{"compound": "loss of one H atom from adsorbed SiHF2 to the Ru(0001) surface, leaving SiF2* and H*", "method": "harmonic transition-state theory on optB88-vdW//rev-vdW-DF2", "remark": "the same calculation in rev-vdW-DF2 missed its lab check on barriers", "log10 of the reverse rate coefficient in s⁻¹ per surface site at 300 °C, for unit coverages of the reacting species": 12.4}
{"compound": "loss of one Br atom from adsorbed Al(CH3)Br to the Mo(110) surface, leaving Al(CH3)* and Br*", "method": "harmonic transition-state theory on rev-vdW-DF2", "remark": "this method missed its lab check on barriers", "log10 of the reverse rate coefficient in s⁻¹ per surface site at 300 °C, for unit coverages of the reacting species": 9.5}